Simulation summary

According to Hartree-Fock, Y$_{2}$In$_{3}$Ga$_{3}$N$_{8}$ (P3m1) (remark: without LO-TO splitting) has a highest-frequency Γ mode without LO–TO splitting of 793 cm^-1.
At the DFT-r2SCAN level, Na$_{2}$Pt (Fm$\bar{3}$m) shows an atomic volume of 25.2 A^3/atom.
According to PET-MAD-S 1.6 (machine-learned potential), Y$_{4}$Te$_{3}$Se$_{5}$ (Fmm2) has a K$_{0}$ of 71 GPa.
At the DFT-HSE06 level, InB3Sb2As2 (Amm2) shows a calculated electronic band gap of 0.00 eV.
At the DFT-r2SCAN level, GeSi$_{7}$ (Pmm2) (+1% axial strain in the [001] direction) shows a cell parameter a of 3.858 angstrom, a lattice parameter b of 7.714 angstrom, a lattice parameter c of 5.511 angstrom, a ρ$_{calc}$ of 2.726 g cm⁻³, an average nearest-neighbor distance of 2.362 angstrom and a distance from silicon to the closest atom in its first coordination shell of 2.355 angstrom.
According to r2SCAN+D3(BJ), W$_{3}$MoS$_{3}$Se$_{5}$ (P3m1) (+1% biaxial strain parallel to (0001)) has a strain perpendicular to the (0001) plane of -0.393 %.
According to DFT-HSE06, LaAg$_{2}$Al (Fm$\bar{3}$m) has an atomic volume of 22.3 A^3/atom.
According to HISS, Ga$_{4}$AlSb$_{5}$ (I$\bar{4}$) has a m$_{e}$* of 0.15 m₀.
At the r2SCAN+D3(BJ) level, Ti2SnS3Se3 (P3m1) shows an average DOS within approximately ±0.2 eV of the Fermi level of 0.141 states/eV per atom.
At the Stillinger-Weber (force field) level, HgTe (P4$_{2}$/mnm) shows a lowest optical-branch frequency at the BZ center (negative for an imaginary mode) of 15.45 cm^-1.
At the HSEsol level, Rb$_{2}$CdF$_{4}$ (I4/mmm) (-0.8% biaxial strain parallel to (001)) shows a calculated minimum direct band gap of 6.924 eV.
At the PET-OMat-S (machine-learned potential) level, CuMo$_{5}$ (Cmmm) shows an atomic volume of 15.3 A^3/atom.
According to MACE-MPA-0 (machine-learned potential), K2SeS (P63mc) (+4.5% biaxial strain in the (0001) plane, other dimensions held) has a strain-induced change in total energy of 17.79 meV atom⁻¹ and a mean in-plane stress (negative in compression) of 1.736 GPa.
According to r2SCAN+D3(BJ), Rb2K2Sr3CaSb4 (Fmm2) has a ΔH$_{f}$ of -0.96 eV/atom.
According to HISS, YPd2Al3 (P6/mmm) has a K$_{0}$ of 123 GPa.
According to DFT-PBEsol, LaTiNi$_{2}$Ge$_{2}$ (P$\bar{3}$m1) (remark: without LO-TO splitting) has a highest-frequency Γ mode without LO–TO splitting of 259 cm^-1.